Q: What does GGA-PBEsol give for the (010) surface of TaNbCS [Imm2] (4.7 Å film)?
A: The work function is 4.55 eV.

Task: estimate the GGA-PBEsol result for the (112̄0) ZnCdS₂ surface [P3m1, No. 156] (t_film = 9.8 Å).
Answer: ionization energy 6.07 eV

Task: estimate the DFT-LDA result for InAlN2 [I-42d].
Answer: volume 12.4 Å³/atom

Task: estimate the PET-MAD-S 1.6+D3(BJ) (machine-learned potential) result for the (010) surface of InTe [C2/m] (4.5 Å film).
Answer: surface energy 0.32 J/m2

Q: What does DFT-LDA give for Mo3Al8 [C2/m]?
A: The density of states within about 0.4 eV of the Fermi level is 0.205 states/eV per atom.

Task: estimate the TPSS result for a neutral missing Ti atom in Al₆TaTi [P4/mmm, No. 123] (32-atom host supercell, chemical potentials taken from the elemental phases) (remark: doubtful: it includes the strain energy of another functional's geometry).
Answer: defect formation energy 2.87 eV

Q: What does GGA-PBEsol give for Nb₆As₅P [C2, No. 5]?
A: The calculated gap between filled and empty levels is 0.000 eV.

Task: estimate the r2SCAN+D3(BJ) result for the (0001) hcp elemental sodium surface (t_film = 9.3 Å).
Answer: density of states within about 0.2 eV of the Fermi level 0.475 states/eV per atom

Task: estimate the r²SCAN result for BiZn [Pbca, No. 61].
Answer: density of states within about 0.4 eV of the Fermi level 0.078 states/eV per atom

Q: What does LAK give for NaBiZr2O6 [C2/m]?
A: The calculated band gap is 3.58 eV.

Q: What does PW91 give for a neutral Cu interstitial in diamond cubic Si [Fd-3m] (32-atom cell) (remark: doubtful)?
A: The net spin moment of the cell is 0.225 μB and the largest spin moment on one atom is 0.016 μB.

Q: What does LDA (VWN) give for an isolated sheet of Ge₂Si [I4/mmm, No. 139] (2-layer)?
A: The calculated band gap is 0.00 eV.

Q: What does GGA-PBE give for a Sn-on-Sb substitution in In₃As₂Sb [I4̄m2, No. 119] (1 in every 5 substituted) (remark: doubtful: it includes the strain energy of another functional's geometry)?
A: The substitution energy is 0.94 eV.

Task: estimate the GGA-PBE result for NiCo₂Fe₃ [P4/mmm, No. 123].
Answer: net moment 2.10 μB/atom

Q: What does DFT-LDA give for Al₉Cu₂Ni₂Ti₂ [P3m1, No. 156]?
A: The density of states within about 0.4 eV of the Fermi level is 0.468 states/eV per atom.

Task: estimate the PBE+D3(BJ) result for a sheet of BiSbS3 [R3m] (1 layer) (remark: doubtful).
Answer: ionization energy 6.12 eV

Q: What does DFT-LDA give for the (110) rock-salt yttrium monobismuthide surface (t_film = 6.6 Å)?
A: The work function is 4.09 eV.

Q: What does r²SCAN give for Si substituting for N in cubic Hf3N4 [I-43d] (1 in 16) (remark: doubtful)?
A: The net spin moment of the cell is 0.467 μB and the largest spin moment on one atom is 0.068 μB.

In the lab, Al2SiO5 (Pnma) shows a formation enthalpy of -2587.8 kJ/mol (sillimanite, 298 K).
Q: What does GGA-PBE give for sillimanite (Al₂SiO₅)?
A: The energy of formation is -2.94 eV/atom.

Task: estimate the rev-vdW-DF2 result for Ti₂Te₂P [R3̄m, No. 166].
Answer: volume 21.8 Å³/atom

Task: estimate the GGA-PBE result for the (110) surface of CsTlClI [P4mm] (10.5 Å film).
Answer: electron affinity 2.11 eV

Q: What does GGA-PBEsol give for the (100) BiSrBa surface [Imm2, No. 44] (t_film = 10.3 Å)?
A: The mean distance to the nearest neighbour is 3.424 Å, the distance between the film's outermost nuclei is 9.165 Å and the shortest distance between two atoms is 3.242 Å.

Task: estimate the DFT-LDA result for SnCuO2 [P4mm] (remark: doubtful).
Answer: density of states within about 0.4 eV of the Fermi level 0.444 states/eV per atom

Q: What does DFT-LDA give for the (100) Ni₂Pd₃Co surface [C2/m, No. 12] (t_film = 19.2 Å)?
A: The net moment is 0.72 μB/atom.